First-principles data

According to HSEsol, CaV2O6 (space group C2/m) has a static dielectric constant of 9.7. As measured, it has a static permittivity of 10.2 (ceramic, microwave frequency).
According to PBE0, BiMg2VO6 (bismuth magnesium vanadium oxide) (space group #62) has a static dielectric constant of 11.7.
According to BLYP, Ba2ZnWO6 (space group Fm-3m) has a static dielectric constant of 60.8. When Ba2ZnWO6 (Fm-3m) is measured, the static permittivity is 29.1 (ceramic, at 6.8 GHz, sintered at 1330 C).
According to r2SCAN+rVV10, seligmannite PbCuAsS3 has a static dielectric constant of 19.6. In experiments on it, the static permittivity is 40 (seligmannite, 295 K, at 2 GHz).